Simulation summary

compound  symmetry  theory  mean atomic volume [Å³/atom]
Ag₂MgHgAs₂S₆  P1, no. 1  PET-MAD-S 1.6 (machine-learned potential)  22.5